{"compound": "sinoite (disilicon dinitride oxide)", "system": "F_O, overall spin moment 1 μB when the defect charge is 0, 0 μB when it is -1, metastable arrangement when it is 0", "method": "DD-r2SCAN + one-dimensional multiphonon theory with HSE06 coupling", "remark": "one charge is never the lowest (negative U); it has rearranged away from the named sites; one vibration describes it poorly; from an extrapolated curve; other routes probably dominate; such values missed their lab check badly, and real capture can be far faster", "hole capture cross-section σ_p at 300 K via direct multiphonon emission, defect charge q = -1 before capture [cm²]": 3.1e-18}
{"compound": "4H-SiC", "space_group": "P63mc", "system": "C on Si's site next to F on C's site, on the hexagonal site of Si and the quasi-cubic site of C, net spin 1 μB at charge 0 and 0 μB at charge -1", "method": "DD-r2SCAN + one-dimensional multiphonon theory with HSE06 coupling", "remark": "such values missed their lab check badly, and real capture can be far faster", "direct multiphonon-emission cross section for conduction-band electron capture at 300 K, q = 0 [cm²]": 2.7e-14}
{"compound": "gallium(III) nitride", "system": "nearest-neighbor Ca_Ga–Mn_Ga pair, total spin moment of 2 μB in the +1 charge state and 3 μB in the 0 charge state", "method": "r2SCAN + one-dimensional multiphonon theory with HSE06 coupling", "remark": "from an extrapolated curve; other routes probably dominate; such values missed their lab check badly, and real capture can be far faster", "direct multiphonon-emission cross section for conduction-band electron capture at 300 K, q = +1 [cm²]": 2e-20}
{"compound": "cadmium telluride", "system": "Au_Cd, total spin moment of 1 μB in the 0 charge state and 0 μB in the -1 charge state", "method": "DD-r2SCAN + one-dimensional multiphonon theory with HSE06 coupling", "remark": "from an extrapolated curve; such values missed their lab check badly, and real capture can be far faster", "hole capture cross-section σ_p at 300 K via direct multiphonon emission, defect charge q = -1 before capture [cm²]": 1.4e-16}